{"compound": "ClF3 on the Ru(0001) surface covered by one monolayer of H occupying fcc threefold hollows", "system": "0.99 intact molecules per nm²", "method": "r2SCAN+rVV10", "remark": "at best metastable, as a reacted form is lower in r2SCAN+rVV10", "net atoms-in-molecules (Bader) charge on the adsorbate [e]": -0.35, "change in surface work function due to the adsorbate [eV]": 1.13}
{"compound": "EtSH adsorbed on fluorinated anatase TiO2(101), with 5.2 terminal F and 5.2 bridging F per nm²", "system": "0.86 intact molecules per nm²", "method": "r2SCAN+rVV10", "remark": "the gap nearly closes, so it's sensitive to the cell and method", "net atoms-in-molecules (Bader) charge on the adsorbate [e]": 0.20, "ΔE_vac on adsorption [eV]": -0.41}
{"compound": "H adatom on the Mo(110) surface with an initial N(CH3)2 areal density of 2.7 nm⁻²", "system": "1.12 nm² of surface per periodic cell", "method": "rev-vdW-DF2", "net QTAIM charge on the adsorbate [e]": -0.48, "ΔΦ (after minus before adsorption) [eV]": -0.01, "highest unscaled harmonic adsorbate frequency ω_max [cm^-1]": 1163}
{"compound": "AsH3 on the (101) surface of α-cristobalite SiO2 carrying 4.9 Si–CH3 groups per nm²", "system": "0.61 intact molecules per nm²", "method": "r2SCAN+rVV10", "net atoms-in-molecules (Bader) charge on the adsorbate [e]": 0.01, "ΔE_vac on adsorption [eV]": 0.07}